Simulation summary

Si(100)(2×1) with two F atoms per dimer (one on each Si), etch step (*O)2(*SiF)SiF + HF(g) → (*O)2SiF2 + *SiHF (HF breaking the Si-Si dimer bond; O inserted in two of its back bonds), periodic slab with a lateral area of 1.18 nm² by transition-state theory on RPBE//r2SCAN+rVV10 (remark: r2SCAN+rVV10 missed its lab check on barriers) → decadic logarithm of the barrier-crossing frequency per vacant site in s⁻¹ from the gas at 1 Torr and 25 °C -24.1, decadic logarithm of the barrier-crossing frequency per vacant site in s⁻¹ from the gas at 1 Torr and 250 °C -12.5, decadic logarithm of the barrier-crossing frequency per vacant site in s⁻¹ from the gas at 1 Torr and 600 °C -6.3
geminal-silanol-terminated α-quartz SiO2(0001) (9.7 OH nm⁻²), etch step (*O)Si(OH)3 + H2O(g) → *OH + Si(OH)4(g) (H2O breaking the last Si-O back bond; once the site has reacted with 1 H2O), periodic slab with a lateral area of 1.44 nm² by transition-state theory on HSE06-D3(BJ)//r2SCAN+rVV10 (remark: r2SCAN+rVV10 missed its lab check on barriers; a higher saddle may lie on the way; the products lie above the transition state) → decadic logarithm of the barrier-crossing frequency per vacant site in s⁻¹ from the gas at 1 Torr and 25 °C -13.7, decadic logarithm of the barrier-crossing frequency per vacant site in s⁻¹ from the gas at 1 Torr and 250 °C -7.3, decadic logarithm of the barrier-crossing frequency per vacant site in s⁻¹ from the gas at 1 Torr and 600 °C -3.8, log10(k/s⁻¹) for barrier crossing from the adsorbed state at 25 °C -12.6, log10(k/s⁻¹) for barrier crossing from the adsorbed state at 250 °C -2.0, log10(k/s⁻¹) for barrier crossing from the adsorbed state at 600 °C 3.6
otherwise H-covered 4H-SiC(000-1) with bilayer steps, reaction SiCl3CH3(g) → SiCl2CH3* + Cl* (dissociative adsorption; SiCl2CH3 goes to the C atom and Cl to the Si atom) at an atom of a step's edge and the lower terrace's nearest (bare Si and bare C), 2.62 nm² cell by transition-state theory on RPBE//r2SCAN+rVV10 (remark: r2SCAN+rVV10 missed its lab check on barriers) → log10 of the number of barrier crossings per second per free site from the gas at 1 Torr, 1100 °C -4.0, log10 of the number of barrier crossings per second per free site from the gas at 1 Torr, 1350 °C -3.2, log10 of the number of barrier crossings per second per free site from the gas at 1 Torr, 1600 °C -2.7
otherwise H-covered Si(001)-2×1, reaction Si3H8(g) → SiH(SiH3)2* + H* (dissociative adsorption; SiH(SiH3)2 goes to the Ge atom and H to the Si atom) at the two atoms of one dimer (bare Si and bare Ge), 2.36 nm² cell by transition-state theory on r2SCAN+rVV10 (remark: this method missed its lab check on barriers) → log10 of the number of barrier crossings per second per free site from the gas at 1 Torr, 400 °C 2.6, log10 of the number of barrier crossings per second per free site from the gas at 1 Torr, 600 °C 2.2, log10 of the number of barrier crossings per second per free site from the gas at 1 Torr, 800 °C 2.0, log10 of the number of barrier crossings per second per free site from the gas at 1 Torr, 1000 °C 1.9, log10(k/s⁻¹) from the adsorbed state at 400 °C 10.4, log10(k/s⁻¹) from the adsorbed state at 600 °C 10.8